NbRu<sub>2</sub>V<sub>3</sub> [Cmmm] by r²SCAN → NN V–Ru separation 2.58 angstrom, NN Nb–V separation 2.62 angstrom
Ni<sub>6</sub>S<sub>2</sub>Sn [I4mm] by r²SCAN → NN Ni–S separation 2.11 angstrom, NN Ni–Sn separation 2.55 angstrom
B<sub>2</sub>C<sub>2</sub>Eu [I4/mcm] by r²SCAN → NN B–C separation 1.53 angstrom, NN Eu–C separation 2.79 angstrom
Cl<sub>8</sub>Co<sub>2</sub>PbTl [R-3] by r2SCAN+U+rVV10 → NN Co–Cl separation 2.20 angstrom, NN Pb–Cl separation 2.79 angstrom, NN Tl–Cl separation 3.48 angstrom
Cr<sub>2</sub>PtRh [Pmm2] by r²SCAN → NN Cr–Pt separation 2.67 angstrom, NN Cr–Rh separation 2.67 angstrom
C<sub>15</sub>H<sub>12</sub>ClN<sub>3</sub>O [P-1] by r2SCAN+rVV10 → NN C–H separation 1.08 angstrom, NN C–O separation 1.22 angstrom, NN N–N separation 1.30 angstrom, NN C–N separation 1.36 angstrom, NN C–C separation 1.38 angstrom, NN C–Cl separation 1.74 angstrom
Cu<sub>2</sub>HfSe<sub>2</sub>Te [C2/m] by r²SCAN → NN Cu–Se separation 2.40 angstrom, NN Cu–Te separation 2.55 angstrom, NN Hf–Se separation 2.64 angstrom
BiLaSb [Cmcm] by r2SCAN+rVV10 → NN Sb–Sb separation 3.24 angstrom, NN Bi–Bi separation 3.27 angstrom, NN La–Bi separation 3.32 angstrom
In<sub>5</sub>Mg<sub>2</sub> [P4/mbm] by r²SCAN → NN Mg–In separation 3.06 angstrom
GaMoZr [Imma] by r²SCAN → NN Mo–Mo separation 2.61 angstrom, NN Mo–Ga separation 2.65 angstrom, NN Zr–Mo separation 3.06 angstrom
C<sub>6</sub>H<sub>4</sub>Cl<sub>4</sub>GaNSTe [P-1] by r2SCAN+rVV10 → NN H–C separation 1.08 angstrom, NN N–C separation 1.33 angstrom, NN C–C separation 1.36 angstrom, NN C–S separation 1.70 angstrom, NN N–Te separation 1.96 angstrom, NN Ga–Cl separation 2.18 angstrom
Nb<sub>2</sub>PdTi<sub>5</sub> [I4/mmm] by r²SCAN → NN Ti–Nb separation 2.79 angstrom, NN Ti–Pd separation 2.79 angstrom, NN Ti–Ti separation 2.79 angstrom